{"compound": "In₃Se₄", "space_group": "C2/m", "method": "r2SCAN+rVV10", "Wulff-shape surface energy Σγ_hkl A_hkl/ΣA_hkl [J/m^2]": 0.32, "percentage of total facet area from the dominant form in the equilibrium morphology [%]": 42, "flatness of the minimum-surface-energy crystal shape": 1.582, "particle sphericity from the Wulff construction": 0.84, "formation energy of a 5-nanometer particle [eV atom⁻¹]": -0.561}
{"compound": "MgGa2SiN4", "space_group": "Pmn21", "method": "r2SCAN", "Wulff-shape surface energy Σγ_hkl A_hkl/ΣA_hkl [J/m^2]": 2.08, "percentage of total facet area from the dominant form in the equilibrium morphology [%]": 40, "flatness of the minimum-surface-energy crystal shape": 1.01, "formation energy of a 5-nanometer particle [eV atom⁻¹]": -0.808}
{"compound": "Fe6CoSi", "space_group": "R3m", "method": "r2SCAN", "Wulff-shape surface energy Σγ_hkl A_hkl/ΣA_hkl [J/m^2]": 2.49, "flatness of the minimum-surface-energy crystal shape": 1, "elongation of the equilibrium morphology": 1.006, "particle sphericity from the Wulff construction": 0.97, "formation energy of a 5-nanometer particle [eV atom⁻¹]": 0.053}
{"compound": "ScZr3Sb2", "space_group": "P4/nmm", "method": "r2SCAN", "Wulff-shape surface energy Σγ_hkl A_hkl/ΣA_hkl [J/m^2]": 1.16, "percentage of total facet area from the dominant form in the equilibrium morphology [%]": 43, "flatness of the minimum-surface-energy crystal shape": 1.389, "elongation of the equilibrium morphology": 1, "particle sphericity from the Wulff construction": 0.90, "formation energy of a 5-nanometer particle [eV atom⁻¹]": -0.572}
{"compound": "Pd13Ge2", "space_group": "C2/m", "method": "r2SCAN", "Wulff-shape surface energy Σγ_hkl A_hkl/ΣA_hkl [J/m^2]": 1.45, "percentage of total facet area from the dominant form in the equilibrium morphology [%]": 25, "flatness of the minimum-surface-energy crystal shape": 1.01, "elongation of the equilibrium morphology": 1.01, "particle sphericity from the Wulff construction": 0.95, "formation energy of a 5-nanometer particle [eV atom⁻¹]": -0.040}
{"compound": "ZnBa₂TeO₆", "space_group": "C2/m", "method": "r2SCAN+rVV10", "Wulff-shape surface energy Σγ_hkl A_hkl/ΣA_hkl [J/m^2]": 1.15, "percentage of total facet area from the dominant form in the equilibrium morphology [%]": 37, "flatness of the minimum-surface-energy crystal shape": 1.03, "elongation of the equilibrium morphology": 1.37, "particle sphericity from the Wulff construction": 0.908, "formation energy of a 5-nanometer particle [eV atom⁻¹]": -2.155}
{"compound": "GaCd₇", "space_group": "P-6m2", "system": "face: (0 0 1)", "method": "PBEsol", "Wulff-shape surface energy Σγ_hkl A_hkl/ΣA_hkl [J/m^2]": 0.47, "flatness of the minimum-surface-energy crystal shape": 1.23, "elongation of the equilibrium morphology": 1, "formation energy of a 5-nanometer particle [eV atom⁻¹]": 0.111}
{"compound": "Ni₃Fe₂", "space_group": "I4/mmm", "method": "r2SCAN+rVV10", "Wulff-shape surface energy Σγ_hkl A_hkl/ΣA_hkl [J/m^2]": 2.78, "percentage of total facet area from the dominant form in the equilibrium morphology [%]": 38, "flatness of the minimum-surface-energy crystal shape": 1.022, "elongation of the equilibrium morphology": 1, "particle sphericity from the Wulff construction": 0.96, "formation energy of a 5-nanometer particle [eV atom⁻¹]": 0.153}
{"compound": "Ca2Ag2Hg", "space_group": "C2/m", "method": "PBEsol", "Wulff-shape surface energy Σγ_hkl A_hkl/ΣA_hkl [J/m^2]": 0.76, "percentage of total facet area from the dominant form in the equilibrium morphology [%]": 22, "flatness of the minimum-surface-energy crystal shape": 1.08, "elongation of the equilibrium morphology": 1.03, "particle sphericity from the Wulff construction": 0.95, "formation energy of a 5-nanometer particle [eV atom⁻¹]": -0.260}
{"compound": "ZnCo₂Hf₂", "space_group": "P4/mbm", "method": "r2SCAN", "Wulff-shape surface energy Σγ_hkl A_hkl/ΣA_hkl [J/m^2]": 1.965, "percentage of total facet area from the dominant form in the equilibrium morphology [%]": 26, "flatness of the minimum-surface-energy crystal shape": 1.01, "elongation of the equilibrium morphology": 1, "particle sphericity from the Wulff construction": 0.97, "formation energy of a 5-nanometer particle [eV atom⁻¹]": 0.005}
{"compound": "Ir₂Er₃Li", "space_group": "P4/mmm", "method": "r2SCAN", "remark": "with most of the surface rearranged", "Wulff-shape surface energy Σγ_hkl A_hkl/ΣA_hkl [J/m^2]": 0.91, "percentage of total facet area from the dominant form in the equilibrium morphology [%]": 39, "flatness of the minimum-surface-energy crystal shape": 1.77, "elongation of the equilibrium morphology": 1, "particle sphericity from the Wulff construction": 0.89, "formation energy of a 5-nanometer particle [eV atom⁻¹]": -0.535}
{"compound": "Zn₂Pd₂Sr", "space_group": "I4/mmm", "method": "r2SCAN+rVV10", "Wulff-shape surface energy Σγ_hkl A_hkl/ΣA_hkl [J/m^2]": 1.132, "percentage of total facet area from the dominant form in the equilibrium morphology [%]": 44, "flatness of the minimum-surface-energy crystal shape": 1, "elongation of the equilibrium morphology": 1, "particle sphericity from the Wulff construction": 0.95, "formation energy of a 5-nanometer particle [eV atom⁻¹]": -0.360}